Calculated properties

Cl substituting for S (site 1 of 4) in TiMo3S4Se4 in P3m1 (1 in 16) was studied in r²SCAN+D3(BJ), where its substitution energy E_sub equals 1.0 eV.
Within HSE06+D3(BJ), S_Se (next to 1 Bi and 5 Sb) in triclinic Bi2Sb4Se3Te6 in P1, No. 1 (1 of 6 replaced) (remark: doubtful: it includes the strain energy of another functional's geometry) is found to have a substitution energy E_sub of 0.0 eV.
Within r²SCAN+rVV10, Si_S (site 1 of 8) in monoclinic AsS2 in P2_1, No. 4 (1 of 16 replaced) is found to have a substitution energy E_sub of 2.3 eV.
Ga_Hg in rhombohedral NiHgF6 in R-3, No. 148 (1 of 4 replaced) was studied in hybrid DFT (HSE06) (remark: doubtful: it includes the strain energy of another functional's geometry), where its substitution energy E_sub equals -4.5 eV.